{"formula": "TaV2Ga2", "sg": "P4/mbm", "xc": "PBE", "net moment [μB/atom]": 0.00}
{"formula": "Pd3Co3GeSi2", "sg": "P-6", "xc": "MACE-MPA-0 (machine-learned potential)", "lowest optical phonon at the zone centre (negative if imaginary) [cm⁻¹]": 99.30}
{"formula": "ordered W0.5Mo0.5O3", "sg": "P4/mmm", "xc": "PET-OMat-S (machine-learned potential)", "remark": "without LO-TO splitting", "top optical phonon [cm-1]": 910}
{"formula": "TiVO4", "sg": "Cmmm", "case": "+1.5% biaxial strain in the (100) plane", "xc": "PET-OMat-S (machine-learned potential)", "energy relative to the unstrained cell [meV/atom]": 7.820, "mean in-plane stress, positive in tension [GPa]": 7.695}
{"formula": "NbSiC2", "sg": "P3m1", "xc": "PBEsol", "volume [Å³/atom]": 12.1}
{"formula": "NaBiTiSnO6", "sg": "R3", "case": "-3% uniaxial strain along [11-20], other dimensions held", "xc": "SCAN", "mean electron mass [m_e]": 0.70}
{"formula": "TiTa2W3", "sg": "P2/m", "xc": "LAK", "density of states within about 0.2 eV of the Fermi level [states/eV per atom]": 0.822}
{"formula": "ordered NbS1.5Se0.5", "sg": "P3m1", "case": "-2% biaxial strain in the (0001) plane", "xc": "PBE+D3(BJ)", "strain normal to the (0001) plane [%]": 0.823}
{"formula": "InGaAlN3", "sg": "Cm", "case": "Cm order with 71% unlike pairs", "xc": "PBE", "volume [Å³/atom]": 12.7}
{"formula": "ScFe6Sn6", "sg": "P6/mmm", "xc": "SevenNet-0 (machine-learned potential)", "volume [Å³/atom]": 17.2}
{"formula": "CsInSe", "sg": "Cmcm", "xc": "r2SCAN", "theoretical smallest direct gap [eV]": 0.529}
{"formula": "In7Sn", "sg": "P-6m2", "xc": "PBE", "remark": "doubtful", "density of states within about 0.2 eV of the Fermi level [states/eV per atom]": 0.529}